Computed values

Q: What does r²SCAN give for Gd3InO6 (space group R-3)?
A: The bulk modulus B is 147 GPa.

Task: estimate the r2SCAN+U result for monoclinic sodium zirconium vanadium fluoride (NaZr<sub>2</sub>VF<sub>11</sub>) (space group C2/m, No. 12).
Answer: calculated VBM–CBM gap 2.1 eV

Task: estimate the HSE06 result for perovskite F<sub>3</sub>KMg (space group Pm-3m, No. 221).
Answer: calculated VBM–CBM gap 9.6 eV

Task: estimate the r²SCAN result for Ba2RhGe (space group P21/m).
Answer: magnetization M 0.0 Bohr magnetons per atom

Q: What does r2SCAN+U+rVV10 give for monoclinic Ni<sub>7</sub>O<sub>24</sub>P<sub>6</sub>Tl<sub>4</sub> (space group Cm, No. 8)?
A: The ΔH<sub>f</sub> is -1.9 eV per atom.

Task: estimate the r²SCAN result for tetragonal intermetallic MgZr<sub>2</sub>Ag (space group P4mm, No. 99) (remark: the crystal is unstable).
Answer: energy liberated on incorporation of H<sub>2</sub> 1.98 eV per molecule

Task: estimate the the RPA on a reaction (on r2SCAN's orbitals) result for monoclinic Cd<sub>2</sub>Mg<sub>2</sub>Se<sub>3</sub>Te (space group C2, No. 5).
Answer: reaction energy ΔE<sub>r</sub> for liberating Se(s) at the RPA level 1.13 eV per Se atom

Q: What does r2SCAN+rVV10 give for tetragonal Ca<sub>2</sub>OP<sub>2</sub>Sr<sub>2</sub> (space group I4/mmm, No. 139)?
A: The bulk modulus B is 63 GPa.